Calculated properties

ordered TaMo0.5W0.5S1.5Se2.5 (space group Cm) was studied in vdW-DF-C09 (remark: doubtful: it includes the strain energy of another functional's geometry), where its ΔE_mix vs. Cm Ta2Mo2S3Se5 and Cm Ta2W2S3Se5 equals 0.098 meV per atom.
Within GGA-PBEsol, a slab model of the (11-20) surface of PbAgLa (about 7 Å thick, with Mg for the outermost Ag) is found to have an electron work function of 3.59 eV.
ordered RbO2I0.25Cl0.75 (space group Imm2) was studied in MACE-MPA-0 (machine-learned potential), where its compression modulus equals 17 GPa.
NiPd2F8 (space group C2/m) was studied in MACE-MPA-0 (machine-learned potential) (remark: not the ground state), where its lowest zone-center optical phonon frequency (negative if imaginary) equals 73.28 1/cm.
Within HSE, ordered RbBaAs0.5Sb0.5 (space group P4mm) is found to have an average volume per atom of 48.0 Å3/atom.
Within r2SCAN+SOC, the (110) surface of Ti2NbRh3 (space group P4/mmm) (6.2 Å film) is found to have an electron work function of 4.28 eV.
NiCoRu2 (space group R-3m) was studied in GGA-PBEsol, where its speed of sound (longitudinal, polycrystalline) equals 6.649 km/s, its polycrystalline shear wave velocity equals 3.774 km/s and its θD from the mean sound velocity equals 545.9 K.
The (11-20) surface of ZrTa3Al2C2 (space group P3m1) (7.8 Å film) was studied in HISS, where its density of states within about 0.2 eV of the Fermi energy equals 0.332 states/eV per atom.
InMg3O (space group Pm-3m) was studied in GGA-PBEsol, where its compression modulus equals 70 GPa.
Within optB88-vdW, CoNiCu (space group P4mm) is found to have a magnetization M of 0.72 μB/atom.
Within r2SCAN+SOC, Y7Pt2Se2 (space group Imm2) is found to have a density of states within about 0.4 eV of the Fermi energy of 0.733 states/eV per atom.
Within r²SCAN, Ni5Ir (space group P-62m) is found to have a density of states within about 0.2 eV of the Fermi energy of 1.217 states/eV per atom, a near-EF spin polarization of -73.54 % and a largest on-site spin moment of 0.873 Bohr magnetons.